DFT results

At the HLE17 level, a film, in (110) orientation, of Cr3 V5 (around 8 Å in thickness) shows a work function of 4.9 eV. At the r2SCAN level, a (10-11)-oriented rhombohedral In3 Se2 surface [R-3m, #166] (d_slab = 7.0 Å) shows a work function of 4.6 eV. According to r2SCAN+rVV10, a (11-20)-oriented rhombohedral Ag1 Al2 Cu4 Ni1 surface [R3m, #160] (d_slab = 4.1 Å) has a work function of 4.5 eV. According to PBEsol, a (111)-oriented cubic C1 In2 Y6 surface [Fm-3m, #225] (d_slab = 22.4 Å) has a work function of 3.6 eV. At the MS0 level, a (001) film of Nb2Ru (about 10 Å thick, with Al for the outermost Nb) shows a work function of 3.2 eV. At the r2SCAN level, a (100)-oriented orthorhombic Ge2 Sc1 surface [Cmcm, #63] (d_slab = 5.8 Å) shows a work function of 4.1 eV. At the r2SCAN level, a (110)-oriented tetragonal Cu1 Ni4 Pt5 surface [P4/mmm, #123] (d_slab = 3.8 Å) shows a work function of 5.3 eV. According to HSE03, the (101) surface of CoNbGe2 [P4/nmm] (13.5 Å film) has a work function of 4.7 eV. At the r2SCAN+rVV10 level, a (11-20)-oriented rhombohedral Co1 Ni1 Pt1 Si3 surface [R3m, #160] (d_slab = 5.6 Å) (remark: doubtful: the cells may differ in a second way, such as a distortion that only some of them made, so their differences needn't come from the stated change) shows a work function of 5.0 eV. At the HSE06 level, a (10-10)-oriented trigonal Pt2 Sc3 surface [P-3m1, #164] (d_slab = 15.7 Å) shows a work function of 3.8 eV. According to SOGGA, a (100)-oriented tetragonal B2 C1 Pt2 Th1 surface [I4/mmm, #139] (d_slab = 5.7 Å) has a work function of 4.3 eV. At the MS-PBEl level, a neutral tellurium-site vacancy (V_Te) (next to 1 Hf and 2 Ti) in a sheet of Hf2 Se4 Te2 Ti1 (27-atom supercell) (remark: doubtful) shows a work function of 4.8 eV. According to r2SCAN, a (001)-oriented orthorhombic Co1 Ge1 Zr1 surface [Pnma, #62] (d_slab = 14.3 Å) has a work function of 3.4 eV. According to optB88-vdW, a film, in (100) orientation, of Nb1 Ni2 Pt6 (approximately 11 Å thick, indexed in the ordered unit cell, with Ir on the outermost Pt sites) has a work function of 4.8 eV. According to PBEsol, a (010)-oriented monoclinic Ca2 In1 Zn3 surface [Cm, #8] (d_slab = 4.5 Å) has a work function of 3.4 eV. According to HSE06, the (100) surface of BaAl2Sn2 [P4/nmm] (7.6 Å film) has a work function of 3.7 eV.